Calculated properties

When V4Mo3Rh in P4/mmm is calculated with SCAN+rVV10, the D(E) averaged from about 0.2 eV below to about 0.2 eV above EF is 0.848 states/eV per atom.
We ran LDA (VWN) on YCuSi in P4/nmm (P = 3 GPa) and found that its D(E) averaged from about 0.2 eV below to about 0.2 eV above EF is 0.391 states/eV per atom.
When Au3AgIn2 in P3m1 is calculated with DFT (r2SCAN), the D(E) averaged from about 0.2 eV below to about 0.2 eV above EF is 0.303 states/eV per atom.
We ran rev-vdW-DF2 on TaHf2S3Se3 in Cm (with the lattice vectors of TaPt2S3Se3) and found that its D(E) averaged from about 0.2 eV below to about 0.2 eV above EF is 0.314 states/eV per atom.
When Y3ZnN in P4/mmm is calculated with DFT (LDA), the D(E) averaged from about 0.2 eV below to about 0.2 eV above EF is 1.042 states/eV per atom.
We ran hybrid DFT (HSE06) on MgCuSTe in P4/mmm (P = 4.5 GPa) and found that its D(E) averaged from about 0.2 eV below to about 0.2 eV above EF is 0.276 states/eV per atom and its ⟨vF⟩ is 6.936 10⁵ m/s.
When BaPdAuGa in R3m is calculated with optPBE-vdW, the D(E) averaged from about 0.2 eV below to about 0.2 eV above EF is 0.519 states/eV per atom and the ⟨vF⟩ is 5.792 10⁵ m/s.
When Fe3Al2Si in P-3m1 is calculated with DFT (LDA), the D(E) averaged from about 0.2 eV below to about 0.2 eV above EF is 0.976 states/eV per atom, the largest local spin magnetic moment μ_spin is 0.000 μB and the near-EF spin polarization is -42.53 %.
When TiAuF6 in Fm-3m (with the lattice vectors of HfAuF6) is calculated with DFT (LDA), the D(E) averaged from about 0.2 eV below to about 0.2 eV above EF is 0.719 states/eV per atom.
We ran r2SCAN+rVV10 on TaCoPtAl5 in Pmm2 and found that its D(E) averaged from about 0.2 eV below to about 0.2 eV above EF is 0.384 states/eV per atom.
We ran DFT-PBEsol on La2Au2CuPt3 in Cm (+2.4% equibiaxial strain in (001), other strain components zero) (remark: doubtful) and found that its D(E) averaged from about 0.2 eV below to about 0.2 eV above EF is 0.363 states/eV per atom.
We ran HSEsol on W6InSn in Pm-3 and found that its D(E) averaged from about 0.2 eV below to about 0.2 eV above EF is 0.422 states/eV per atom.
We ran DFT (r2SCAN) on Co2Ni in C2/m and found that its D(E) averaged from about 0.2 eV below to about 0.2 eV above EF is 0.890 states/eV per atom, its near-EF spin polarization is -71.08 % and its largest local spin magnetic moment μ_spin is 1.945 μB.
We ran DFT (r2SCAN) on MoFeIr2 in P4/mmm (+2.4% axial strain in the [001] direction) and found that its D(E) averaged from about 0.2 eV below to about 0.2 eV above EF is 0.636 states/eV per atom, its ⟨vF⟩ is 4.339 10⁵ m/s, its total energy per atom referenced to zero strain is 10.30 meV/atom and its axial stress under uniaxial loading (tensile positive) is 10.08 GPa.
We ran hybrid DFT (HSE06) on TiAuAl in P63/mmc (+1.5% (10-10) biaxial strain) and found that its D(E) averaged from about 0.2 eV below to about 0.2 eV above EF is 0.572 states/eV per atom, its total energy per atom referenced to zero strain is 5.508 meV/atom and its half-trace of the in-plane stress tensor (compression negative) is 3.761 GPa.
When TiMoTaC3 in P3m1 (-3% uniaxial strain along [0001]) is calculated with DFT (LDA), the D(E) averaged from about 0.2 eV below to about 0.2 eV above EF is 0.406 states/eV per atom.